compound  space group  functional  electronic DOS in a window of about ±0.2 eV centered on the Fermi energy [states/eV per atom]
Ta2Nb3N5  C2/m  PBEsol  0.378